DFT results

Compound & Space group & Functional & Lowest exciton binding energy including phonon screening [eV] & Radius of the lowest-energy exciton including ionic screening [Å] & Relative reduction in binding energy of the lowest exciton (direct or indirect) due to ionic screening [%] & Upper phonon energy cutoff capturing nine-tenths of the lattice contribution to screening [meV] \\
\hline
hexagonal SrIn2P2 & P6_3/mmc, #194 & r²SCAN+rVV10 & 0.0041 & 109.6 & 56 & 40 \\
Ca(OH)2 & P-3m1 & r²SCAN+rVV10 & 0.3439 & 4.1 & 52 & 74 \\